Task: estimate the r²SCAN with HSE06 band edges result for the point defect V_Sr in GaNbO6Sr2 in I4/m (in the growth environment that most promotes this defect) (remark: further charges may be stable).
Answer: formation energy (EF = Eg/2) 0.48 eV

Q: What does r²SCAN with HSE06 band edges give for F on S's site in HgBeS2 in Pna21 (site 4a at 0.11 0.16 0.6)?
A: The (-/+) level relative to the valence band maximum is 1.65 eV and the (-/+) level's depth below the conduction band minimum is 0.93 eV.